Calculated properties

gaseous Si(GeH3)(NMe2)3, name: tris(dimethylamino)(germyl)silane by binary-encounter-Bethe (BEB) theory on Hartree-Fock orbitals with an ωB97M-V threshold (remark: not checked against measurements) → total electron-impact ionization cross section at 50 eV 28.5 Å², total electron-impact ionization cross section at 70 eV 30.1 Å², total electron-impact ionization cross section at 100 eV 29.2 Å², total electron-impact ionization cross section at 200 eV 23.0 Å², total electron-impact ionization cross section at 500 eV 13.4 Å², total electron-impact ionization cross section at 1000 eV 8.06 Å²
gaseous InH2(OH2), name: aquadihydridoindium by binary-encounter-Bethe (BEB) theory on G0W0 levels//ωB97X-D3(BJ) (remark: not checked against measurements) → total electron-impact ionization cross section at 50 eV 7.96 Å², total electron-impact ionization cross section at 70 eV 8.31 Å², total electron-impact ionization cross section at 100 eV 8.08 Å², total electron-impact ionization cross section at 200 eV 6.60 Å², total electron-impact ionization cross section at 500 eV 4.06 Å², total electron-impact ionization cross section at 1000 eV 2.52 Å²
gaseous Ir(allyl), name: (allyl)iridium by binary-encounter-Bethe (BEB) theory on G0W0 levels//ωB97X-D3(BJ) (remark: not checked against measurements) → total electron-impact ionization cross section at 50 eV 17.9 Å², total electron-impact ionization cross section at 70 eV 18.2 Å², total electron-impact ionization cross section at 100 eV 17.3 Å², total electron-impact ionization cross section at 200 eV 13.4 Å², total electron-impact ionization cross section at 500 eV 7.78 Å², total electron-impact ionization cross section at 1000 eV 4.69 Å²
gaseous TePh2, name: diphenyltellurium by binary-encounter-Bethe (BEB) theory on G0W0 levels//ωB97X-D3(BJ) (remark: not checked against measurements) → total electron-impact ionization cross section at 50 eV 32.9 Å², total electron-impact ionization cross section at 70 eV 34.0 Å², total electron-impact ionization cross section at 100 eV 32.4 Å², total electron-impact ionization cross section at 200 eV 25.0 Å², total electron-impact ionization cross section at 500 eV 14.3 Å², total electron-impact ionization cross section at 1000 eV 8.63 Å²
gaseous NbCl, name: niobium monochloride by binary-encounter-Bethe (BEB) theory on G0W0 levels//ωB97X-D3(BJ) (remark: not checked against measurements) → total electron-impact ionization cross section at 50 eV 10.7 Å², total electron-impact ionization cross section at 70 eV 10.7 Å², total electron-impact ionization cross section at 100 eV 9.95 Å², total electron-impact ionization cross section at 200 eV 7.51 Å², total electron-impact ionization cross section at 500 eV 4.26 Å², total electron-impact ionization cross section at 1000 eV 2.54 Å²
gaseous TiCp(NH2), name: amido(cyclopentadienyl)titanium by binary-encounter-Bethe (BEB) theory on G0W0 levels//ωB97X-D3(BJ) (remark: not checked against measurements) → total electron-impact ionization cross section at 50 eV 19.0 Å², total electron-impact ionization cross section at 70 eV 19.8 Å², total electron-impact ionization cross section at 100 eV 19.2 Å², total electron-impact ionization cross section at 200 eV 15.2 Å², total electron-impact ionization cross section at 500 eV 8.96 Å², total electron-impact ionization cross section at 1000 eV 5.43 Å²
gaseous RuH(iPr-amd)(CO)2, name: dicarbonyl(N,N'-diisopropylacetamidinato)hydridoruthenium by binary-encounter-Bethe (BEB) theory on Hartree-Fock orbitals with an ωB97M-V threshold (remark: not checked against measurements) → total electron-impact ionization cross section at 50 eV 31.4 Å², total electron-impact ionization cross section at 70 eV 34.0 Å², total electron-impact ionization cross section at 100 eV 33.8 Å², total electron-impact ionization cross section at 200 eV 27.6 Å², total electron-impact ionization cross section at 500 eV 16.6 Å², total electron-impact ionization cross section at 1000 eV 10.1 Å²
gaseous ScCp2(SiH3), name: bis(cyclopentadienyl)(silyl)scandium by binary-encounter-Bethe (BEB) theory on G0W0 levels//ωB97X-D3(BJ) (remark: not checked against measurements) → total electron-impact ionization cross section at 50 eV 32.0 Å², total electron-impact ionization cross section at 70 eV 33.0 Å², total electron-impact ionization cross section at 100 eV 31.5 Å², total electron-impact ionization cross section at 200 eV 24.4 Å², total electron-impact ionization cross section at 500 eV 14.1 Å², total electron-impact ionization cross section at 1000 eV 8.48 Å²
gaseous LaBr, name: lanthanum monobromide by binary-encounter-Bethe (BEB) theory on G0W0 levels//ωB97X-D3(BJ) (remark: not checked against measurements; a ground state's spin is unsure; spin-contaminated) → total electron-impact ionization cross section at 50 eV 13.0 Å², total electron-impact ionization cross section at 70 eV 12.4 Å², total electron-impact ionization cross section at 100 eV 11.1 Å², total electron-impact ionization cross section at 200 eV 7.96 Å², total electron-impact ionization cross section at 500 eV 4.33 Å², total electron-impact ionization cross section at 1000 eV 2.55 Å²
gaseous Rh(MeCp)(C2H4)2, name: bis(ethylene)(methylcyclopentadienyl)rhodium by binary-encounter-Bethe (BEB) theory on G0W0 levels//ωB97X-D3(BJ) (remark: not checked against measurements) → total electron-impact ionization cross section at 50 eV 33.4 Å², total electron-impact ionization cross section at 70 eV 34.8 Å², total electron-impact ionization cross section at 100 eV 33.6 Å², total electron-impact ionization cross section at 200 eV 26.5 Å², total electron-impact ionization cross section at 500 eV 15.5 Å², total electron-impact ionization cross section at 1000 eV 9.37 Å²
gaseous RuCp(allyl)(CO), name: (allyl)(carbonyl)(cyclopentadienyl)ruthenium by binary-encounter-Bethe (BEB) theory on G0W0 levels//ωB97X-D3(BJ) (remark: not checked against measurements) → total electron-impact ionization cross section at 50 eV 28.7 Å², total electron-impact ionization cross section at 70 eV 30.2 Å², total electron-impact ionization cross section at 100 eV 29.4 Å², total electron-impact ionization cross section at 200 eV 23.4 Å², total electron-impact ionization cross section at 500 eV 13.8 Å², total electron-impact ionization cross section at 1000 eV 8.40 Å²
gaseous Si(NEt2)(OMe)2, name: (diethylamido)dimethoxosilicon by binary-encounter-Bethe (BEB) theory on G0W0 levels//ωB97X-D3(BJ) (remark: not checked against measurements) → total electron-impact ionization cross section at 50 eV 25.4 Å², total electron-impact ionization cross section at 70 eV 27.0 Å², total electron-impact ionization cross section at 100 eV 26.4 Å², total electron-impact ionization cross section at 200 eV 21.1 Å², total electron-impact ionization cross section at 500 eV 12.4 Å², total electron-impact ionization cross section at 1000 eV 7.55 Å²
gaseous GaH(OtBu), name: (tert-butoxo)hydridogallium by binary-encounter-Bethe (BEB) theory on G0W0 levels//ωB97X-D3(BJ) (remark: not checked against measurements) → total electron-impact ionization cross section at 50 eV 16.1 Å², total electron-impact ionization cross section at 70 eV 17.1 Å², total electron-impact ionization cross section at 100 eV 16.7 Å², total electron-impact ionization cross section at 200 eV 13.5 Å², total electron-impact ionization cross section at 500 eV 8.21 Å², total electron-impact ionization cross section at 1000 eV 5.09 Å²
gaseous Y(SH)2, name: bis(sulfanyl)yttrium by binary-encounter-Bethe (BEB) theory on G0W0 levels//ωB97X-D3(BJ) (remark: not checked against measurements) → total electron-impact ionization cross section at 50 eV 14.6 Å², total electron-impact ionization cross section at 70 eV 14.5 Å², total electron-impact ionization cross section at 100 eV 13.3 Å², total electron-impact ionization cross section at 200 eV 9.78 Å², total electron-impact ionization cross section at 500 eV 5.43 Å², total electron-impact ionization cross section at 1000 eV 3.22 Å²
gaseous W(CO)5(NMe3), name: pentacarbonyl(trimethylamine)tungsten by binary-encounter-Bethe (BEB) theory on Hartree-Fock orbitals with an ωB97M-V threshold (remark: not checked against measurements; its ionization threshold is unsure) → total electron-impact ionization cross section at 50 eV 25.7 Å², total electron-impact ionization cross section at 70 eV 28.1 Å², total electron-impact ionization cross section at 100 eV 28.2 Å², total electron-impact ionization cross section at 200 eV 23.4 Å², total electron-impact ionization cross section at 500 eV 14.3 Å², total electron-impact ionization cross section at 1000 eV 8.78 Å²
gaseous HfOI, name: iodooxohafnium by binary-encounter-Bethe (BEB) theory on G0W0 levels//ωB97X-D3(BJ) (remark: not checked against measurements) → total electron-impact ionization cross section at 50 eV 12.0 Å², total electron-impact ionization cross section at 70 eV 12.1 Å², total electron-impact ionization cross section at 100 eV 11.4 Å², total electron-impact ionization cross section at 200 eV 8.68 Å², total electron-impact ionization cross section at 500 eV 4.97 Å², total electron-impact ionization cross section at 1000 eV 2.99 Å²
gaseous In(vinyl)2, name: divinylindium by binary-encounter-Bethe (BEB) theory on G0W0 levels//ωB97X-D3(BJ) (remark: not checked against measurements) → total electron-impact ionization cross section at 50 eV 14.9 Å², total electron-impact ionization cross section at 70 eV 15.6 Å², total electron-impact ionization cross section at 100 eV 15.0 Å², total electron-impact ionization cross section at 200 eV 11.9 Å², total electron-impact ionization cross section at 500 eV 7.07 Å², total electron-impact ionization cross section at 1000 eV 4.32 Å²
gaseous VCpF, name: (cyclopentadienyl)fluorovanadium by binary-encounter-Bethe (BEB) theory on G0W0 levels//ωB97X-D3(BJ) (remark: not checked against measurements) → total electron-impact ionization cross section at 50 eV 15.4 Å², total electron-impact ionization cross section at 70 eV 16.6 Å², total electron-impact ionization cross section at 100 eV 16.5 Å², total electron-impact ionization cross section at 200 eV 13.6 Å², total electron-impact ionization cross section at 500 eV 8.25 Å², total electron-impact ionization cross section at 1000 eV 5.08 Å²
gaseous CH2NHMe, name: methylaminomethyl radical by binary-encounter-Bethe (BEB) theory on G0W0 levels//ωB97X-D3(BJ) (remark: not checked against measurements) → total electron-impact ionization cross section at 50 eV 8.25 Å², total electron-impact ionization cross section at 70 eV 8.72 Å², total electron-impact ionization cross section at 100 eV 8.47 Å², total electron-impact ionization cross section at 200 eV 6.70 Å², total electron-impact ionization cross section at 500 eV 3.92 Å², total electron-impact ionization cross section at 1000 eV 2.37 Å²
gaseous ZrI2, name: zirconium diiodide by binary-encounter-Bethe (BEB) theory on G0W0 levels//ωB97X-D3(BJ) (remark: not checked against measurements) → total electron-impact ionization cross section at 50 eV 17.1 Å², total electron-impact ionization cross section at 70 eV 16.6 Å², total electron-impact ionization cross section at 100 eV 15.1 Å², total electron-impact ionization cross section at 200 eV 11.0 Å², total electron-impact ionization cross section at 500 eV 6.03 Å², total electron-impact ionization cross section at 1000 eV 3.56 Å²
gaseous Ta(NMe2)3, name: tris(dimethylamido)tantalum by binary-encounter-Bethe (BEB) theory on G0W0 levels//ωB97X-D3(BJ) (remark: not checked against measurements) → total electron-impact ionization cross section at 50 eV 33.1 Å², total electron-impact ionization cross section at 70 eV 34.1 Å², total electron-impact ionization cross section at 100 eV 32.6 Å², total electron-impact ionization cross section at 200 eV 25.4 Å², total electron-impact ionization cross section at 500 eV 14.7 Å², total electron-impact ionization cross section at 1000 eV 8.84 Å²
gaseous MoCp2F, name: bis(cyclopentadienyl)fluoromolybdenum by binary-encounter-Bethe (BEB) theory on G0W0 levels//ωB97X-D3(BJ) (remark: not checked against measurements) → total electron-impact ionization cross section at 50 eV 30.4 Å², total electron-impact ionization cross section at 70 eV 32.0 Å², total electron-impact ionization cross section at 100 eV 31.1 Å², total electron-impact ionization cross section at 200 eV 24.7 Å², total electron-impact ionization cross section at 500 eV 14.6 Å², total electron-impact ionization cross section at 1000 eV 8.84 Å²
gaseous CoCl(tmeda), name: chloro(tetramethylethylenediamine)cobalt by binary-encounter-Bethe (BEB) theory on G0W0 levels//ωB97X-D3(BJ) (remark: not checked against measurements) → total electron-impact ionization cross section at 50 eV 29.1 Å², total electron-impact ionization cross section at 70 eV 31.1 Å², total electron-impact ionization cross section at 100 eV 30.8 Å², total electron-impact ionization cross section at 200 eV 25.3 Å², total electron-impact ionization cross section at 500 eV 15.4 Å², total electron-impact ionization cross section at 1000 eV 9.53 Å²
gaseous SeMe(NiPr2), name: (diisopropylamido)(methyl)selenium by binary-encounter-Bethe (BEB) theory on Hartree-Fock orbitals with an ωB97M-V threshold (remark: not checked against measurements) → total electron-impact ionization cross section at 50 eV 24.0 Å², total electron-impact ionization cross section at 70 eV 25.3 Å², total electron-impact ionization cross section at 100 eV 24.5 Å², total electron-impact ionization cross section at 200 eV 19.2 Å², total electron-impact ionization cross section at 500 eV 11.2 Å², total electron-impact ionization cross section at 1000 eV 6.73 Å²
gaseous Ti(NH2)(NMe2), name: amido(dimethylamido)titanium by binary-encounter-Bethe (BEB) theory on G0W0 levels//ωB97X-D3(BJ) (remark: not checked against measurements; a structure keeps a stray imaginary mode) → total electron-impact ionization cross section at 50 eV 16.1 Å², total electron-impact ionization cross section at 70 eV 16.8 Å², total electron-impact ionization cross section at 100 eV 16.3 Å², total electron-impact ionization cross section at 200 eV 13.0 Å², total electron-impact ionization cross section at 500 eV 7.66 Å², total electron-impact ionization cross section at 1000 eV 4.65 Å²
gaseous RuCpEt, name: (cyclopentadienyl)(ethyl)ruthenium by binary-encounter-Bethe (BEB) theory on G0W0 levels//ωB97X-D3(BJ) (remark: not checked against measurements) → total electron-impact ionization cross section at 50 eV 26.0 Å², total electron-impact ionization cross section at 70 eV 26.9 Å², total electron-impact ionization cross section at 100 eV 25.9 Å², total electron-impact ionization cross section at 200 eV 20.3 Å², total electron-impact ionization cross section at 500 eV 11.9 Å², total electron-impact ionization cross section at 1000 eV 7.16 Å²
gaseous MoCp2(OH)2, name: bis(cyclopentadienyl)dihydroxomolybdenum by binary-encounter-Bethe (BEB) theory on G0W0 levels//ωB97X-D3(BJ) (remark: not checked against measurements) → total electron-impact ionization cross section at 50 eV 33.6 Å², total electron-impact ionization cross section at 70 eV 35.4 Å², total electron-impact ionization cross section at 100 eV 34.5 Å², total electron-impact ionization cross section at 200 eV 27.5 Å², total electron-impact ionization cross section at 500 eV 16.2 Å², total electron-impact ionization cross section at 1000 eV 9.83 Å²